r2SCAN+rVV10 gives Nb$_3$P$_2$ in Pnma a degree of current spin polarization (negative when minority-spin dominated) of 0.00 %, an RMS Fermi velocity v$_F$,rms of 3.28 10⁵ m/s, a smallest principal plasma frequency of 2.98 eV, a resistivity–MFP product of 19.3 10⁻¹⁶ Ω m², a best-axis ρλ product of 18.2 10⁻¹⁶ Ω m² and a ρλ along the worst axis of 20.6 10⁻¹⁶ Ω m².
r2SCAN gives 2H delafossite copper aluminum oxide a highest principal lattice thermal conductivity (LTC) at 300 K from an r2SCAN phonon BTE calculation of 78.49 W/m-K and a κ$_L$(isotopically pure)/κ$_L$(natural) − 1 (r2SCAN, 300 K) of 1.59 %.
r2SCAN+rVV10 predicts that a (100) slab of Rb$_2$HfS$_4$ in Pbca has a specific surface energy of 0.47 J/m2.
HSE06 gives scheelite-type PbWO4 in I41/a a calculated VBM–CBM gap of 4.31 eV. Experimentally, it has a band gap of 3.9 eV (scheelite).
a thermal average over PBEsol's bands (fitted to HSE06's, with spin-orbit coupling) predicts that zinc-blende InP in F-43m has a m*$_h$,cond (HSE06 bands) of 0.552 mₑ.
r2SCAN+rVV10 gives ordered MgGe$_{0.5}$Si$_{0.5}$N$_2$ in Pc a calculated density of 3.84 g/cm3, a decomposition energy ΔE$_d$ (compound minus competing phases) of 3 meV atom⁻¹ and a crystal binding energy relative to isolated atoms of 5.07 eV per atom.
optB86b-vdW predicts that KOsSi in P4/nmm has a magnetization M of 0.00 μ_B/atom.
PBEsol predicts that ZrTi2Ge in Cmcm has a B$_0$ of 130 GPa.